Simulation summary

At the r²SCAN+D4 level, LiSbS<sub>2</sub> (space group C2/m) shows a net magnetic moment of 0.00 μB/atom.

At the r²SCAN+rVV10 level, ScZrAsP (space group P4/nmm) shows a net magnetic moment of 0.00 μB/atom.

According to r²SCAN+rVV10, B<sub>7</sub>O<sub>2</sub>N<sub>5</sub>F<sub>2</sub> (space group P2<sub>1</sub>/m) has a net magnetic moment of 0.00 μB/atom.

According to HSE06+D3, AgBe2GaTe4 (space group I-42m, No. 121) has a net magnetic moment of 0.00 μB/atom.

At the r2SCAN level, FeCo2Pd3 (space group P4/mmm) (remark: the magnetic order is undecided) shows a net magnetic moment of 1.30 μB/atom.

According to r2SCAN, ScTa<sub>2</sub>WC<sub>4</sub> (space group P4/mmm) has a net magnetic moment of 0.00 μB/atom.

According to r²SCAN+rVV10, CsAg<sub>2</sub>VSeS<sub>3</sub> (space group Pna2<sub>1</sub>) has a net magnetic moment of 0.00 μB/atom.

At the r²SCAN+rVV10 level, Pb<sub>6</sub>S<sub>5</sub> (space group C2/m) shows a net magnetic moment of 0.00 μB/atom.

At the r2SCAN level, MgNb<sub>2</sub>CO<sub>2</sub> (space group P-3m1) shows a net magnetic moment of 0.00 μB/atom.

At the r2SCAN level, Co<sub>4</sub>IrPt<sub>4</sub> (space group I4/mmm) shows a net magnetic moment of 1.20 μB/atom.

According to PBEsol, LaOsAl2 (space group Cmcm) has a net magnetic moment of 0.00 μB/atom.

At the r2SCAN level, Y10Ge5Sb (space group Amm2) shows a net magnetic moment of 0.00 μB/atom.